Computed values

## 2H-MoS2 (P63/mmc), O on S's site next to Ti on Mo's site, 2H polytype, at the measured lattice, charge 0, Cs symmetry, local vibrational mode: the 2nd highest of 4
HSE06 hybrid DFT results
remark: may lie within the host's longitudinal optical band
harmonic wavenumber: 496 cm-1

## α-cristobalite SiO2(101) with 4.9 single silanols per nm², band of the rock of CH3 bonded to N (mixed with the bend of OH bonded to Si; the higher in wavenumber of 2 such; one mode per cell) at the reacting site after the step O-HfCl3* + MeNH2 → O-HfCl2(NHMe)* + HCl (earlier: HfCl4 binds at O-H and loses Cl as HCl), 1.6 nm² cell
r2SCAN+rVV10 results
remark: such values missed their lab check in r2SCAN+rVV10; the product may have lower forms
harmonic wavenumber: 1122 cm-1

## clean monoclinic ZrO$_2$(-111) surface, band of the antisymmetric Si-C stretch of CH3 bonded to Si (mixed with the rock of CH3 bonded to Si; 2 modes per cell) at the reacting site after the step SiMe3(NMe2) → SiMe3* + NMe2*, computational cell 1.3 nm² in area
DFT (PBEsol) results
remark: such values missed their lab check in r2SCAN+rVV10; the product may have lower forms
intensity-weighted band centre (harmonic): 658 cm-1

## bare buckled-dimer Ge(100)-p(2×2) surface, band of the N-C stretch of CH3 bonded to N (mixed with the C-C stretch of CH3 bonded to C; the 3rd highest in wavenumber of 3 such; 3 modes per cell) at the reacting site after the step Hf(NEtMe)4 → Hf(NEtMe)3* + NEtMe*, computational cell 1.3 nm² in area
rev-vdW-DF2 results
remark: the product may have lower forms
intensity-weighted band centre (harmonic): 975 cm-1